{"compound": "β-gallia", "space_group": "C2/m", "system": "Zn_Ga–H_i complex, charge +1, spin 1/2, on the Ga site with 4 O at a mean 1.84 Å, about C1 symmetry, nucleus: Zn with 4 O at 1.84 to 2.04 Å, part of the defect, 2.01 Å from the atom with the most spin", "method": "r2SCAN on HSE06 geometries", "⁶⁷Zn quadrupolar coupling constant CQ [MHz]": -34.0, "∫(ρ↑ − ρ↓) dV over the atom's Voronoi cell [electrons]": 0.012}
{"compound": "ZnO (zinc monoxide)", "system": "Ir_Zn, charge +1, spin 1, about Cs symmetry, nucleus: Zn with 4 O at 1.95 to 1.96 Å, 3.4 Å from the atom with the most spin, mean of 2 alike", "method": "PBEsol on HSE06 geometries", "⁶⁷Zn quadrupolar coupling constant CQ [MHz]": 9.42, "∫(ρ↑ − ρ↓) dV over the atom's Voronoi cell [electrons]": 0.017}
{"compound": "InGaZnO4 (indium gallium zinc oxide)", "space_group": "P2/m", "system": "N_O–N_O complex, Ga and Zn ordered in rows, charge +2, spin 1, on the O site with 2 Ga and 2 Zn at a mean 1.99 Å and the O site with 3 In and 1 Zn at a mean 2.12 Å, about C1 symmetry, nucleus: Zn with 3 O at 1.96 to 2.00 Å and 1 N at 2.08 Å, 2.83 Å from the atom with the most spin", "method": "r2SCAN on HSE06 geometries", "remark": "the ground state is unsure", "⁶⁷Zn quadrupolar coupling constant CQ [MHz]": 13.7, "∫(ρ↑ − ρ↓) dV over the atom's Voronoi cell [electrons]": 0.056}
{"compound": "AlN (aluminium nitride)", "system": "Ca_Al–Zn_Al complex, charge -1, spin 1/2, about Cs symmetry, nucleus: Zn with 4 N at 1.99 to 2.03 Å, part of the defect, 2.03 Å from the atom with the most spin", "method": "r2SCAN on HSE06 geometries", "⁶⁷Zn quadrupolar coupling constant CQ [MHz]": 15.8, "∫(ρ↑ − ρ↓) dV over the atom's Voronoi cell [electrons]": 0.023}